Computed values

pristine (-111) facet of monoclinic-phase ZrO2, ordered monolayer of the phosphonic acid C6H6F9O3P (R-PO(OH)2 → RPO3H* + H*, R = 1H,1H,2H,2H-perfluorohexyl, H* on a surface anion)
functional: BEEF-vdW on rev-vdW-DF2 geometries
remark: not checked against measurements; a small difference, which magnifies errors; at one density or more, protons moved, so the layer isn't quite the equation's product
ΔE_rxn per additional molecule for a coverage change from 2.25 to 3.38 nm⁻² (exothermic if negative): -2.3 eV

uncoated GaN(10-10) substrate, ordered monolayer of the thiol C12H10S (R-SH → RS* + H*, R = biphenyl-4-yl, H* on a surface anion)
functional: r2SCAN+rVV10 on rev-vdW-DF2 geometries
remark: not checked against measurements; a small difference, which magnifies errors
ΔE_rxn per additional molecule for a coverage change from 2.43 to 3.04 nm⁻² (exothermic if negative): -3.2 eV
ΔE_rxn per additional molecule for a coverage change from 3.04 to 4.06 nm⁻² (exothermic if negative): -3.5 eV

bare Au(111) substrate, ordered monolayer of the carboxylic acid C11H5F17O2 (R-COOH → RCOO* + ½ H2, R = 1H,1H,2H,2H-perfluorodecyl)
functional: rev-vdW-DF2
remark: not checked against measurements; without the herringbone reconstruction; a small difference, which magnifies errors
ΔE_rxn per additional molecule for a coverage change from 2.29 to 2.75 nm⁻² (exothermic if negative): -0.2 eV
ΔE_rxn per additional molecule for a coverage change from 2.75 to 3.43 nm⁻² (exothermic if negative): -0.7 eV

uncoated AlN(10-10) substrate, ordered monolayer of the phosphonic acid C11H23O3P (R-PO(OH)2 → RPO3H* + H*, R = undec-10-enyl, H* on a surface anion)
functional: r2SCAN+rVV10 on rev-vdW-DF2 geometries
remark: not checked against measurements; a small difference, which magnifies errors; at one density or more, protons moved, so the layer isn't quite the equation's product
ΔE_rxn per additional molecule for a coverage change from 2.59 to 3.24 nm⁻² (exothermic if negative): -8.0 eV

uncoated wurtzite-phase ZnO (10-10), ordered monolayer of the carboxylic acid C12H24O2 (R-COOH → RCOO* + H*, R = undecyl, H* on a surface anion)
functional: rev-vdW-DF2
remark: not checked against measurements; a small difference, which magnifies errors
ΔE_rxn per additional molecule for a coverage change from 2.98 to 3.98 nm⁻² (exothermic if negative): -2.2 eV
ΔE_rxn per additional molecule for a coverage change from 3.98 to 4.47 nm⁻² (exothermic if negative): -2.0 eV

hydroxylated rutile SnO2(110), with 4.7 terminal OH and 4.7 bridging OH per nm², ordered monolayer of the silanetriol C18H40O3Si (O-H* + R-Si(OH)3 → O-Si(OH)2R* + H2O, R = octadecyl)
functional: optB88-vdW on rev-vdW-DF2 geometries
remark: not checked against measurements; sensitive to the slab's thickness; the silanes aren't cross-linked; a small difference, which magnifies errors
ΔE_rxn per additional molecule for a coverage change from 3.11 to 4.66 nm⁻² (exothermic if negative): -2.0 eV

bare rutile TiO2(110), ordered monolayer of the thiol C7H8S (R-SH → RS* + H*, R = benzyl, H* on a surface anion)
functional: optB88-vdW on rev-vdW-DF2 geometries
remark: not checked against measurements; sensitive to the slab's thickness; a small difference, which magnifies errors; at one density or more, protons moved, so the layer isn't quite the equation's product
ΔE_rxn per additional molecule for a coverage change from 2.61 to 3.49 nm⁻² (exothermic if negative): -1.9 eV

bare Ag(111), ordered monolayer of the phosphonic acid C11H25O3P (R-PO(OH)2 → RPO3H* + ½ H2, R = undecyl)
functional: BEEF-vdW on rev-vdW-DF2 geometries
remark: not checked against measurements; a small difference, which magnifies errors
ΔE_rxn per additional molecule for a coverage change from 3.47 to 3.97 nm⁻² (exothermic if negative): -1.8 eV
ΔE_rxn per additional molecule for a coverage change from 3.97 to 4.63 nm⁻² (exothermic if negative): 0.0 eV

bare Al(111) substrate, ordered monolayer of the carboxylic acid C12H24O2 (R-COOH → RCOO* + ½ H2, R = undecyl)
functional: rev-vdW-DF2
remark: not checked against measurements; a thicker slab binds a little more weakly; a small difference, which magnifies errors
ΔE_rxn per additional molecule for a coverage change from 3.63 to 4.15 nm⁻² (exothermic if negative): -2.7 eV
ΔE_rxn per additional molecule for a coverage change from 4.15 to 4.84 nm⁻² (exothermic if negative): -2.5 eV

bare tetragonal SrTiO3(001), TiO2-ended, ordered monolayer of the phosphonic acid C8H19O3P (R-PO(OH)2 → RPO3H* + H*, R = octyl, H* on a surface anion)
functional: optB88-vdW on rev-vdW-DF2 geometries
remark: not checked against measurements; a small difference, which magnifies errors
ΔE_rxn per additional molecule for a coverage change from 2.20 to 3.30 nm⁻² (exothermic if negative): -4.6 eV

bare Co(0001) substrate, ordered monolayer of the carboxylic acid C12H24O3 (R-COOH → RCOO* + ½ H2, R = 11-hydroxyundecyl)
functional: rev-vdW-DF2
remark: not checked against measurements; a small difference, which magnifies errors
ΔE_rxn per additional molecule for a coverage change from 3.81 to 4.76 nm⁻² (exothermic if negative): -2.2 eV
ΔE_rxn per additional molecule for a coverage change from 4.76 to 5.44 nm⁻² (exothermic if negative): -2.7 eV

bare Cu(110) substrate, ordered monolayer of the carboxylic acid C7H6O2 (R-COOH → RCOO* + ½ H2, R = phenyl)
functional: optB88-vdW on rev-vdW-DF2 geometries
remark: not checked against measurements; a thicker slab binds a little more weakly; a small difference, which magnifies errors
ΔE_rxn per additional molecule for a coverage change from 3.19 to 3.72 nm⁻² (exothermic if negative): -2.1 eV
ΔE_rxn per additional molecule for a coverage change from 3.72 to 4.46 nm⁻² (exothermic if negative): -2.1 eV

uncoated NiAl(110) substrate, ordered monolayer of the carboxylic acid C13H26O2 (R-COOH → RCOO* + ½ H2, R = dodecyl)
functional: optB88-vdW on rev-vdW-DF2 geometries
remark: not checked against measurements; a small difference, which magnifies errors
ΔE_rxn per additional molecule for a coverage change from 3.46 to 4.33 nm⁻² (exothermic if negative): -3.3 eV

bare Ir(111) substrate, ordered monolayer of the phosphonic acid C2H7O3P (R-PO(OH)2 → RPO3H* + ½ H2, R = ethyl)
functional: BEEF-vdW on rev-vdW-DF2 geometries
remark: not checked against measurements; a thicker slab probably binds a little more strongly; a small difference, which magnifies errors
ΔE_rxn per additional molecule for a coverage change from 3.93 to 4.49 nm⁻² (exothermic if negative): -0.4 eV
ΔE_rxn per additional molecule for a coverage change from 4.49 to 5.24 nm⁻² (exothermic if negative): 0.3 eV